Q: What does HSE03+SOC give for trigonal Ti2HfC2N in P3m1?
A: The density of states within about 0.2 eV of the Fermi level is 0.170 states/eV per atom.

Q: What does PBEsol give for indium substituting for aluminum (In_Al) in tetragonal intermetallic CoPtNi2Al4 in I4/mmm (1 in 16)?
A: The lattice constant a is 5.914 Å, the lattice constant c is 5.772 Å, the mean distance from the doped site to its 8 nearest neighbours is 2.623 Å and the change in volume per atom is 1.797 %.

Task: estimate the r2SCAN result for the (100) surface of HfFeP in Pnma (15.5 Å film).
Answer: surface energy 2.52 J/m²

Q: What does r2SCAN give for tetragonal intermetallic Ti3NbRu4 in P4/mmm?
A: The density of states within about 0.4 eV of the Fermi level is 0.540 states/eV per atom.